{"compound": "monoclinic Sc6AsSe2S3", "space_group": "C2/m", "method": "r2SCAN meta-GGA", "bulk modulus [GPa]": 96}
{"compound": "monoclinic Ge2TeS2", "space_group": "Cc", "method": "r2SCAN+rVV10", "elastic constant C44 [GPa]": 7.2, "elastic constant C55 [GPa]": 8.4, "elastic constant C66 [GPa]": 13.8, "elastic constant C15 [GPa]": -0.9, "elastic constant C25 [GPa]": -0.7, "elastic constant C35 [GPa]": -1.1}
{"compound": "ZnIr2Te4", "space_group": "Fd-3m", "method": "r2SCAN+rVV10", "me* (DOS) [m0]": 2.1, "effective density of states for electrons at T = 300 K [cm⁻³]": 7.4e+19, "energy separation between the two lowest conduction bands [eV]": 0.00, "hole mass [m0]": 2.2, "valence band DOS mass [m0]": 11, "effective DOS Nv (T = 300 K) [cm⁻³]": 9.5e+20}
{"compound": "rhombohedral Cd2VCl6", "space_group": "R-3", "method": "r2SCAN+U+rVV10", "atomic volume [Å^3/atom]": 23.7}
{"compound": "3R-AgNiO2", "method": "r2SCAN+U", "shear modulus [GPa]": 35.6, "Young's modulus E [GPa]": 99.2, "Poisson ratio": 0.39, "D_calc [g/cc]": 7.18, "bulk modulus [GPa]": 147, "universal anisotropy index A^U": 6.4}
{"compound": "monoclinic YZnF5", "space_group": "C2/c", "method": "r2SCAN shifted to the HSE06 gap", "real part of the refractive index for E ∥ c at 589 nm": 1.45, "refractive index for 589 nm light polarised parallel to the b-axis": 1.45, "index of refraction for 589 nm light polarized perpendicular to the bc-plane": 1.47}
{"compound": "rhombohedral Sn2PSe", "space_group": "R-3m", "system": "recoil-free γ-ray resonance absorption by tin-119", "method": "r2SCAN meta-GGA", "Sn isomer shift relative to CaSnO3 or SnO2 [mm/s]": 3.00, "tin quadrupole splitting Δ [mm/s]": -0.14, "principal component of the electric field gradient at the tin site [×10²¹ V/m²]": 1.71, "asymmetry parameter η of the Sn EFG tensor": 0.00}
{"compound": "triclinic Ni8RuPt2", "space_group": "P-1", "method": "r2SCAN meta-GGA", "μ0M [T]": 0.77, "spin polarization at the Fermi level [%]": -63}
{"compound": "orthorhombic MgH2", "space_group": "Pbca", "method": "r2SCAN meta-GGA", "a-axis hole mass mh,a [m0]": 0.45, "hole eff. mass (c direction) [m0]": 0.55, "b-axis hole mass mh,b [m0]": 13}
{"compound": "rhombohedral LaYPd4Sn2", "space_group": "R-3m", "method": "r2SCAN meta-GGA", "D(EF) with spin-orbit interaction [per eV per atom]": 0.55}
{"compound": "tetragonal Pd15AuIn4", "space_group": "P4/mmm", "method": "r2SCAN meta-GGA", "DOS(EF) [per eV per atom]": 0.69}
{"compound": "Ag2Cl13", "space_group": "P-1", "method": "r2SCAN+rVV10", "atomic volume [Å^3/atom]": 26.2}
{"compound": "V4O7", "space_group": "P-1", "method": "HSE06 hybrid DFT", "calculated minimum direct band gap [eV]": 1.65, "observed": "band gap 0.15 eV"}
{"compound": "tetragonal CrPd5S", "space_group": "P4/mmm", "method": "r2SCAN meta-GGA", "Cr 3d partial density of states at the Fermi level per eV per Cr atom": 1.87, "Pd 4d partial density of states at the Fermi level per eV per Pd atom": 0.54, "S 3p partial density of states at the Fermi level per eV per S atom": 0.60}
{"compound": "orthorhombic V12RuSi3", "space_group": "Pmmm", "method": "r2SCAN meta-GGA", "average Bader charge of V [e]": 0.53, "average Bader charge of Ru [e]": -1.97, "average Bader charge of Si [e]": -1.47}
{"compound": "millerite (NiS)", "method": "r2SCAN meta-GGA", "plasma energy ħω_p [eV]": 3.02, "RMS Fermi velocity [×10⁵ m/s]": 3.52, "bulk resistivity × electron mean free path [×10⁻¹⁶ Ω m²]": 20.4, "ωp,min [eV]": 1.34, "maximum Drude plasma frequency [eV]": 4.88, "ρλ along the most favorable axis [×10⁻¹⁶ Ω m²]": 8.18}
{"compound": "tetragonal SrRh2P2", "space_group": "I4/mmm", "method": "r2SCAN meta-GGA", "elastic constant C11 [GPa]": 193, "elastic constant C12 [GPa]": 76.4, "elastic constant C13 [GPa]": 62.6, "elastic constant C33 [GPa]": 107, "elastic constant C44 [GPa]": 22.7, "elastic constant C66 [GPa]": 94.7}
{"compound": "rhombohedral CaScBi2", "space_group": "R-3m", "method": "r2SCAN+rVV10", "D(EF) with spin-orbit interaction [per eV per atom]": 0.47}
{"compound": "tetragonal Cr2Rh9Pd", "space_group": "P4/mmm", "method": "r2SCAN meta-GGA", "average Bader charge of Cr [e]": 1.03, "average Bader charge of Rh [e]": -0.22, "average Bader charge of Pd [e]": -0.09}
{"compound": "orthorhombic SrGa", "space_group": "Pnma", "method": "r2SCAN meta-GGA", "interband part of Im ε(ω) at a photon energy of 3 eV": 6.1, "interband part of Im ε(ω) at a photon energy of 5 eV": 4.8}
{"compound": "trigonal Mg2RhAl6", "space_group": "P-3m1", "method": "r2SCAN meta-GGA", "ε1 at 633 nm": -7.3, "ε″(633 nm)": 28}
{"compound": "Tl3BiSe4", "space_group": "R-3m", "method": "r2SCAN+rVV10", "DOS(EF) [per eV per atom]": 0.025}
{"compound": "monoclinic Rb(NH3)2I", "space_group": "C2/c", "method": "r2SCAN+rVV10", "valence band DOS mass [m0]": 8.2, "effective DOS Nv (T = 300 K) [cm⁻³]": 5.9e+20, "splitting of the top two valence bands [eV]": 0.02}
{"compound": "KC2O2N5", "space_group": "P-1", "method": "r2SCAN meta-GGA", "elastic constant C44 [GPa]": 7.7, "elastic constant C55 [GPa]": 8.7, "elastic constant C66 [GPa]": 11.2, "elastic constant C14 [GPa]": -1.4, "elastic constant C15 [GPa]": -2.5, "elastic constant C16 [GPa]": -1.3}
{"compound": "tetragonal Mg4TiPt5", "space_group": "P4/mmm", "method": "r2SCAN meta-GGA", "Ti 3d orbital occupancy per atom": 2.8, "barycentre of the filled part of the Ti 3d band referenced to the Fermi energy [eV]": -2.47, "Pt 5d orbital occupancy per atom": 9.3, "barycentre of the filled part of the Pt 5d band referenced to the Fermi energy [eV]": -3.52}
{"compound": "tetragonal Ti6NbZn", "space_group": "P4/mmm", "method": "r2SCAN meta-GGA", "Ti 3d partial density of states at the Fermi level per eV per Ti atom": 1.11, "Nb 4d partial density of states at the Fermi level per eV per Nb atom": 0.65, "Zn 3d partial density of states at the Fermi level per eV per Zn atom": 0.016}
{"compound": "trigonal YPt2CuSi2", "space_group": "P-3m1", "method": "r2SCAN meta-GGA", "average Bader charge of Y [e]": 1.85, "average Bader charge of Pt [e]": -1.88, "average Bader charge of Cu [e]": 0.29, "average Bader charge of Si [e]": 0.81}
{"compound": "PdAg4Sn", "space_group": "C2/m", "method": "r2SCAN meta-GGA", "Pd 4d orbital occupancy per atom": 9.5, "barycentre of the filled part of the Pd 4d band referenced to the Fermi energy [eV]": -2.57, "Ag 4d orbital occupancy per atom": 9.8, "barycentre of the filled part of the Ag 4d band referenced to the Fermi energy [eV]": -4.97, "Sn 5s orbital occupancy per atom": 1.6, "barycentre of the filled part of the Sn 5s band referenced to the Fermi energy [eV]": -7.71}
{"compound": "monoclinic C14H8N2", "space_group": "P21/c", "method": "r2SCAN+rVV10", "me* (DOS) [m0]": 4.5, "effective density of states for electrons at T = 300 K [cm⁻³]": 2.4e+20, "energy separation between the two lowest conduction bands [eV]": 0.00, "hole mass [m0]": 5.8, "valence band DOS mass [m0]": 4.9, "effective DOS Nv (T = 300 K) [cm⁻³]": 2.7e+20}
{"compound": "trigonal Mn5Te8", "space_group": "P-3m1", "method": "r2SCAN+rVV10", "μ0M [T]": 0.65, "spin polarization at the Fermi level [%]": 90}
{"compound": "tetragonal Sc2FeCu", "space_group": "P4/mmm", "method": "r2SCAN meta-GGA", "ε1 at 633 nm": -1.7, "ε″(633 nm)": 11}
{"compound": "rhombohedral Sc2BiSe", "space_group": "R3m", "method": "r2SCAN meta-GGA", "interband part of Im ε(ω) at a photon energy of 3 eV": 10, "interband part of Im ε(ω) at a photon energy of 5 eV": 6.7}